Relaxed structures from a DFT study of SiH2Cl2 adsorbed on bare Ge(111), with adatoms and rest atoms (2×2)

They can include metastable forms and reference structures, such as a clean host or a free molecule. Learned potentials proposed many of the starting structures, and made any amorphous part.

A slab (Cl2Ge75H14Si), relaxed in r2SCAN+rVV10 with the first 36 atoms held:
92
Lattice="13.8561 0 0 -6.928 11.9997 0 0 0 31" pbc="T T F"
H 0.021 0.011 5.003
H 6.934 0.01 5
H 3.463 1.998 5.003
H 10.391 2.024 5.003
H 0.006 4.01 5
H 6.949 4.011 5.003
H 3.463 6.024 5.003
H 10.391 5.998 5.003
H 0.021 8.011 5.003
H 6.934 8.01 5
H -3.465 10.024 5.003
H 3.463 9.998 5.003
Ge 0 0 6.544
Ge 6.928 0 6.544
Ge 3.464 2 6.544
Ge 10.392 2 6.544
Ge 0 4 6.544
Ge 6.928 4 6.544
Ge -3.464 6 6.544
Ge 3.464 6 6.544
Ge 0 8 6.544
Ge 6.928 8 6.544
Ge -3.464 10 6.544
Ge 3.464 10 6.544
Ge 4.619 0 7.36
Ge 11.547 0 7.36
Ge 1.155 2 7.36
Ge 8.083 2 7.36
Ge -2.309 4 7.36
Ge 4.619 4 7.36
Ge 1.155 6 7.36
Ge 8.083 6 7.36
Ge -2.309 8 7.36
Ge 4.619 8 7.36
Ge -5.773 10 7.36
Ge 1.155 10 7.36
Ge 4.702 0.005 9.795
Ge 11.551 0.005 9.838
Ge 8.046 1.934 9.794
Ge 1.119 2.074 9.794
Ge -2.226 4.006 9.795
Ge 4.623 4.007 9.838
Ge 1.117 5.935 9.795
Ge 8.046 6.072 9.794
Ge -2.303 8.006 9.839
Ge 4.701 8.006 9.796
Ge 8.044 9.936 9.794
Ge 1.119 10.073 9.796
Ge 2.311 0.002 10.234
Ge 9.239 4.001 10.233
Ge 2.311 8.002 10.239
Ge 9.259 0.003 10.729
Ge 5.767 2.02 10.728
Ge 12.696 1.99 10.728
Ge 2.331 4.004 10.729
Ge -1.16 6.019 10.734
Ge 5.768 5.991 10.731
Ge -4.599 8.004 10.721
Ge -1.159 9.991 10.734
Ge 5.767 10.019 10.732
Ge 2.317 0.029 12.617
Ge 9.244 4.018 12.617
Ge 2.319 8.024 12.623
Ge 9.078 0.015 13.229
Ge 5.866 1.868 13.228
Ge -1.066 2.154 13.228
Ge 2.15 4.016 13.229
Ge -1.061 5.867 13.236
Ge 5.861 6.154 13.234
Ge 9.077 8.015 13.217
Ge 5.866 9.868 13.234
Ge -1.066 10.155 13.238
Ge 0.108 0.011 13.77
Ge 3.422 1.927 13.773
Ge 10.346 2.102 13.767
Ge 7.036 4.01 13.77
Ge 10.348 5.925 13.759
Ge 3.415 6.103 13.771
Ge 0.108 8.011 13.774
Ge 3.42 9.926 13.778
Ge -3.513 10.104 13.753
Ge 6.936 0.015 14.484
Ge 0.009 4.003 14.483
Ge 6.94 8.009 14.481
Ge 2.317 0.004 15.199
Ge 9.245 4.013 15.199
Ge 2.304 8.01 15.207
H -3.6 8.009 16.198
Cl -1.454 6.365 17.169
Cl -1.503 9.707 17.184
Si -2.645 8.018 17.323
H -3.309 8.002 18.638

A slab (Cl2Ge75H14Si), relaxed in r2SCAN+rVV10 with the first 36 atoms held:
92
Lattice="13.8561 0 0 -6.928 11.9997 0 0 0 31" pbc="T T F"
H 0.021 0.011 5.003
H 6.934 0.01 5
H 3.463 1.998 5.003
H 10.391 2.024 5.003
H 0.006 4.01 5
H 6.949 4.011 5.003
H 3.463 6.024 5.003
H 10.391 5.998 5.003
H 0.021 8.011 5.003
H 6.934 8.01 5
H -3.465 10.024 5.003
H 3.463 9.998 5.003
Ge 0 0 6.544
Ge 6.928 0 6.544
Ge 3.464 2 6.544
Ge 10.392 2 6.544
Ge 0 4 6.544
Ge 6.928 4 6.544
Ge -3.464 6 6.544
Ge 3.464 6 6.544
Ge 0 8 6.544
Ge 6.928 8 6.544
Ge -3.464 10 6.544
Ge 3.464 10 6.544
Ge 4.619 0 7.36
Ge 11.547 0 7.36
Ge 1.155 2 7.36
Ge 8.083 2 7.36
Ge -2.309 4 7.36
Ge 4.619 4 7.36
Ge 1.155 6 7.36
Ge 8.083 6 7.36
Ge -2.309 8 7.36
Ge 4.619 8 7.36
Ge -5.773 10 7.36
Ge 1.155 10 7.36
Ge 4.701 0.007 9.794
Ge 11.55 0.006 9.839
Ge 8.045 1.934 9.795
Ge 1.119 2.073 9.795
Ge -2.228 4.003 9.794
Ge 4.623 4.006 9.839
Ge 1.119 5.934 9.794
Ge 8.046 6.072 9.795
Ge -2.307 8.007 9.837
Ge 4.701 8.005 9.795
Ge 8.044 9.935 9.794
Ge 1.12 10.073 9.795
Ge 2.311 0.001 10.236
Ge 9.238 4.001 10.238
Ge 2.311 8.002 10.238
Ge 9.258 0.004 10.732
Ge 5.767 2.02 10.733
Ge 12.696 1.989 10.731
Ge 2.33 4.003 10.731
Ge -1.161 6.018 10.722
Ge 5.767 5.99 10.732
Ge -4.6 8.004 10.726
Ge -1.16 9.992 10.726
Ge 5.766 10.019 10.733
Ge 2.316 0.034 12.619
Ge 9.248 4.015 12.621
Ge 2.33 8.02 12.621
Ge 9.074 0.016 13.234
Ge 5.867 1.868 13.235
Ge -1.066 2.153 13.233
Ge 2.149 4.015 13.232
Ge -1.061 5.866 13.218
Ge 5.862 6.156 13.235
Ge 9.075 8.016 13.224
Ge 5.867 9.867 13.235
Ge -1.066 10.155 13.225
Ge 0.11 0.011 13.773
Ge 3.422 1.928 13.779
Ge 10.347 2.1 13.774
Ge 7.038 4.012 13.772
Ge 10.349 5.926 13.759
Ge 3.417 6.099 13.774
Ge 0.112 8.01 13.754
Ge 3.42 9.928 13.777
Ge -3.513 10.105 13.752
Ge 6.93 0.004 14.49
Ge 0.003 4.011 14.482
Ge 6.938 8.009 14.49
Ge 2.319 0.002 15.203
Ge 9.248 4.019 15.205
Ge 2.303 8.009 15.205
H -2.41 8.18 15.565
H -1.323 6.29 16.705
Si -2.05 7.564 16.856
Cl -3.78 7.23 17.89
Cl -0.872 8.893 17.867

A slab (Cl2Ge75H14Si), relaxed in r2SCAN+rVV10 with the first 36 atoms held:
92
Lattice="13.8561 0 0 -6.928 11.9997 0 0 0 31" pbc="T T F"
H 0.021 0.011 5.003
H 6.934 0.01 5
H 3.463 1.998 5.003
H 10.391 2.024 5.003
H 0.006 4.01 5
H 6.949 4.011 5.003
H 3.463 6.024 5.003
H 10.391 5.998 5.003
H 0.021 8.011 5.003
H 6.934 8.01 5
H -3.465 10.024 5.003
H 3.463 9.998 5.003
Ge 0 0 6.544
Ge 6.928 0 6.544
Ge 3.464 2 6.544
Ge 10.392 2 6.544
Ge 0 4 6.544
Ge 6.928 4 6.544
Ge -3.464 6 6.544
Ge 3.464 6 6.544
Ge 0 8 6.544
Ge 6.928 8 6.544
Ge -3.464 10 6.544
Ge 3.464 10 6.544
Ge 4.619 0 7.36
Ge 11.547 0 7.36
Ge 1.155 2 7.36
Ge 8.083 2 7.36
Ge -2.309 4 7.36
Ge 4.619 4 7.36
Ge 1.155 6 7.36
Ge 8.083 6 7.36
Ge -2.309 8 7.36
Ge 4.619 8 7.36
Ge -5.773 10 7.36
Ge 1.155 10 7.36
Ge 4.701 0.006 9.795
Ge 11.55 0.007 9.838
Ge 8.045 1.935 9.795
Ge 1.117 2.073 9.794
Ge -2.228 4.006 9.796
Ge 4.625 4.006 9.839
Ge 1.116 5.936 9.794
Ge 8.046 6.073 9.795
Ge -2.306 8.005 9.838
Ge 4.701 8.005 9.795
Ge 8.045 9.934 9.794
Ge 1.119 10.074 9.794
Ge 2.31 0.002 10.234
Ge 9.238 4.002 10.239
Ge 2.31 8.002 10.234
Ge 9.258 0.005 10.729
Ge 5.768 2.019 10.734
Ge 12.695 1.991 10.731
Ge 2.33 4.004 10.724
Ge -1.162 6.019 10.731
Ge 5.769 5.991 10.734
Ge -4.598 8.003 10.729
Ge -1.161 9.99 10.728
Ge 5.766 10.02 10.728
Ge 2.317 0.02 12.617
Ge 9.247 4.023 12.623
Ge 2.317 8.026 12.617
Ge 9.077 0.016 13.23
Ge 5.866 1.868 13.236
Ge -1.068 2.154 13.234
Ge 2.148 4.015 13.221
Ge -1.063 5.869 13.234
Ge 5.861 6.154 13.236
Ge 9.077 8.015 13.229
Ge 5.866 9.868 13.228
Ge -1.067 10.154 13.229
Ge 0.108 0.01 13.771
Ge 3.42 1.926 13.761
Ge 10.343 2.103 13.771
Ge 7.035 4.011 13.773
Ge 10.347 5.926 13.777
Ge 3.415 6.103 13.756
Ge 0.108 8.011 13.77
Ge 3.422 9.927 13.773
Ge -3.511 10.102 13.767
Ge 6.935 0.005 14.484
Ge 0.009 4.009 14.482
Ge 6.936 8.013 14.484
Ge 2.316 0.014 15.199
Ge 9.232 4.01 15.206
Ge 2.316 8.005 15.199
H 3.179 4.018 16.351
Cl 5.385 2.351 17.139
Cl 5.381 5.689 17.146
Si 4.23 4.018 17.387
H 3.684 4.015 18.755

A slab (Cl2Ge75H14Si), relaxed in r2SCAN+rVV10 with the first 36 atoms held:
92
Lattice="13.8561 0 0 -6.928 11.9997 0 0 0 31" pbc="T T F"
H 0.021 0.011 5.003
H 6.934 0.01 5
H 3.463 1.998 5.003
H 10.391 2.024 5.003
H 0.006 4.01 5
H 6.949 4.011 5.003
H 3.463 6.024 5.003
H 10.391 5.998 5.003
H 0.021 8.011 5.003
H 6.934 8.01 5
H -3.465 10.024 5.003
H 3.463 9.998 5.003
Ge 0 0 6.544
Ge 6.928 0 6.544
Ge 3.464 2 6.544
Ge 10.392 2 6.544
Ge 0 4 6.544
Ge 6.928 4 6.544
Ge -3.464 6 6.544
Ge 3.464 6 6.544
Ge 0 8 6.544
Ge 6.928 8 6.544
Ge -3.464 10 6.544
Ge 3.464 10 6.544
Ge 4.619 0 7.36
Ge 11.547 0 7.36
Ge 1.155 2 7.36
Ge 8.083 2 7.36
Ge -2.309 4 7.36
Ge 4.619 4 7.36
Ge 1.155 6 7.36
Ge 8.083 6 7.36
Ge -2.309 8 7.36
Ge 4.619 8 7.36
Ge -5.773 10 7.36
Ge 1.155 10 7.36
Ge 4.701 0.005 9.796
Ge 11.55 0.006 9.838
Ge 8.045 1.933 9.794
Ge 1.12 2.073 9.796
Ge -2.226 4.005 9.795
Ge 4.622 4.004 9.838
Ge 1.118 5.934 9.795
Ge 8.048 6.072 9.794
Ge -2.303 8.005 9.838
Ge 4.699 8.004 9.794
Ge 8.046 9.934 9.794
Ge 1.12 10.072 9.794
Ge 2.311 0.001 10.24
Ge 9.24 4 10.232
Ge 2.31 8 10.241
Ge 9.257 0.003 10.73
Ge 5.767 2.019 10.731
Ge 12.697 1.99 10.73
Ge 2.33 4.004 10.733
Ge -1.16 6.019 10.732
Ge 5.768 5.989 10.725
Ge -4.596 8.003 10.726
Ge -1.159 9.99 10.731
Ge 5.767 10.018 10.726
Ge 2.316 0.025 12.625
Ge 9.244 4.038 12.614
Ge 2.326 8.027 12.623
Ge 9.08 0.016 13.229
Ge 5.869 1.867 13.232
Ge -1.068 2.154 13.232
Ge 2.148 4.018 13.236
Ge -1.06 5.869 13.234
Ge 5.861 6.148 13.225
Ge 9.083 8.015 13.225
Ge 5.868 9.865 13.223
Ge -1.064 10.156 13.234
Ge 10.342 2.108 13.743
Ge 0.104 0.009 13.774
Ge 3.422 1.928 13.774
Ge 7.039 4.011 13.77
Ge 10.351 5.928 13.778
Ge 3.42 6.105 13.771
Ge 0.114 8.013 13.768
Ge 3.426 9.931 13.778
Ge -3.51 10.102 13.767
Ge 6.939 0.01 14.488
Ge 0.003 4.007 14.489
Ge 6.939 8 14.468
Ge 2.316 0.008 15.205
Ge 9.246 4.001 15.198
Ge 2.324 8.02 15.209
H 5.775 10.02 16.323
Cl 11.126 0.388 16.776
Si 5.169 10.723 17.467
Cl 3.834 9.466 18.371
H 6.157 11.15 18.473

A slab (Cl2Ge75H14Si), relaxed in r2SCAN+rVV10 with the first 36 atoms held:
92
Lattice="13.8561 0 0 -6.928 11.9997 0 0 0 31" pbc="T T F"
H 0.021 0.011 5.003
H 6.934 0.01 5
H 3.463 1.998 5.003
H 10.391 2.024 5.003
H 0.006 4.01 5
H 6.949 4.011 5.003
H 3.463 6.024 5.003
H 10.391 5.998 5.003
H 0.021 8.011 5.003
H 6.934 8.01 5
H -3.465 10.024 5.003
H 3.463 9.998 5.003
Ge 0 0 6.544
Ge 6.928 0 6.544
Ge 3.464 2 6.544
Ge 10.392 2 6.544
Ge 0 4 6.544
Ge 6.928 4 6.544
Ge -3.464 6 6.544
Ge 3.464 6 6.544
Ge 0 8 6.544
Ge 6.928 8 6.544
Ge -3.464 10 6.544
Ge 3.464 10 6.544
Ge 4.619 0 7.36
Ge 11.547 0 7.36
Ge 1.155 2 7.36
Ge 8.083 2 7.36
Ge -2.309 4 7.36
Ge 4.619 4 7.36
Ge 1.155 6 7.36
Ge 8.083 6 7.36
Ge -2.309 8 7.36
Ge 4.619 8 7.36
Ge -5.773 10 7.36
Ge 1.155 10 7.36
Ge 4.651 0.006 9.813
Ge 8.021 1.934 9.81
Ge 1.161 1.999 9.793
Ge -2.244 4.026 9.777
Ge 4.654 4.004 9.818
Ge 1.108 5.96 9.776
Ge 8.043 6.073 9.788
Ge -2.303 8.001 9.846
Ge 4.715 8.027 9.811
Ge 8.071 9.979 9.813
Ge 1.121 10.077 9.788
Ge 4.607 11.976 9.819
Ge 9.228 4.001 10.233
Ge 2.319 8.012 10.233
Ge -4.603 11.98 10.538
Ge 12.684 1.99 10.563
Ge 2.335 4.014 10.562
Ge 9.251 0.008 10.734
Ge 5.768 5.997 10.732
Ge -4.611 7.997 10.698
Ge -1.148 9.996 10.698
Ge 5.736 2.007 10.777
Ge -1.152 6.003 10.764
Ge 5.793 10.04 10.779
Ge 9.208 4.006 12.619
Ge 2.346 8.044 12.619
Ge 12.665 2.036 12.992
Ge 2.309 4.062 12.991
Ge -4.605 11.996 12.951
Ge 9.042 0.004 13.242
Ge 5.885 6.176 13.241
Ge 9.11 7.983 13.172
Ge -1.062 10.108 13.173
Ge 5.829 1.892 13.32
Ge -1.096 5.92 13.315
Ge 5.855 9.908 13.322
Ge 10.299 2.098 13.743
Ge 3.441 6.139 13.74
Ge 7.035 4.021 13.789
Ge 10.316 5.895 13.811
Ge 0.146 8.021 13.806
Ge 3.406 9.93 13.795
Ge -3.442 9.977 13.815
Ge 0.045 0.115 13.897
Ge 3.355 2.03 13.895
Ge 0.1 3.841 13.992
Ge 6.987 8.015 14.49
Ge -0.033 11.964 14.49
Ge 9.248 4.001 15.221
Ge 2.314 7.997 15.221
Ge 1.204 1.931 15.446
Si -3.478 10.033 16.189
Cl -2.495 8.308 16.799
H -4.849 9.99 16.751
H -2.743 11.191 16.754
Cl 1.227 1.894 17.63

A slab (Cl2Ge75H14Si), relaxed in r2SCAN+rVV10 with the first 36 atoms held:
92
Lattice="13.8561 0 0 -6.928 11.9997 0 0 0 31" pbc="T T F"
H 0.021 0.011 5.003
H 6.934 0.01 5
H 3.463 1.998 5.003
H 10.391 2.024 5.003
H 0.006 4.01 5
H 6.949 4.011 5.003
H 3.463 6.024 5.003
H 10.391 5.998 5.003
H 0.021 8.011 5.003
H 6.934 8.01 5
H -3.465 10.024 5.003
H 3.463 9.998 5.003
Ge 0 0 6.544
Ge 6.928 0 6.544
Ge 3.464 2 6.544
Ge 10.392 2 6.544
Ge 0 4 6.544
Ge 6.928 4 6.544
Ge -3.464 6 6.544
Ge 3.464 6 6.544
Ge 0 8 6.544
Ge 6.928 8 6.544
Ge -3.464 10 6.544
Ge 3.464 10 6.544
Ge 4.619 0 7.36
Ge 11.547 0 7.36
Ge 1.155 2 7.36
Ge 8.083 2 7.36
Ge -2.309 4 7.36
Ge 4.619 4 7.36
Ge 1.155 6 7.36
Ge 8.083 6 7.36
Ge -2.309 8 7.36
Ge 4.619 8 7.36
Ge -5.773 10 7.36
Ge 1.155 10 7.36
Ge 4.699 0.011 9.793
Ge 8.059 1.913 9.81
Ge 1.139 2.084 9.805
Ge -2.242 3.998 9.787
Ge 4.638 4.007 9.835
Ge 1.152 5.974 9.792
Ge 8.04 6.074 9.791
Ge -2.312 8.021 9.825
Ge 4.652 8.005 9.794
Ge 8.037 9.935 9.792
Ge 1.145 10.05 9.794
Ge 4.613 11.984 9.831
Ge 9.229 4.001 10.236
Ge -4.617 11.998 10.236
Ge 2.296 8.013 10.416
Ge -1.157 6.019 10.647
Ge 5.773 2.017 10.736
Ge 12.695 1.975 10.678
Ge 2.35 4.031 10.734
Ge 5.766 6.002 10.711
Ge -4.602 8.003 10.718
Ge -1.148 10.002 10.702
Ge 5.764 10.005 10.718
Ge 2.337 11.979 10.777
Ge 2.291 0.026 12.625
Ge 9.194 3.974 12.625
Ge 2.377 8.011 12.783
Ge -1.207 5.965 13.125
Ge 5.873 1.837 13.246
Ge -1.147 2.027 13.169
Ge 2.371 4.075 13.248
Ge 5.835 6.147 13.195
Ge 9.05 8.017 13.218
Ge 5.812 9.852 13.204
Ge -1.129 10.188 13.199
Ge 2.204 11.913 13.305
Ge 0.049 8.041 13.592
Ge 3.43 1.885 13.808
Ge 10.294 2.079 13.799
Ge 6.998 4.007 13.756
Ge 10.264 5.903 13.785
Ge -3.547 10.101 13.764
Ge -6.827 11.96 13.778
Ge 0.025 4.023 13.933
Ge 3.487 6.2 14.016
Ge 3.463 9.831 14.034
Ge 6.906 8.002 14.438
Ge 0.015 11.974 14.494
Ge 9.209 4.007 15.224
Ge -4.627 11.988 15.225
Cl 0.753 7.957 15.863
Ge 3.244 7.991 15.985
Si -0.104 3.992 16.312
H -0.539 2.655 16.791
H -1.031 5.028 16.829
Cl 1.766 4.353 17.117
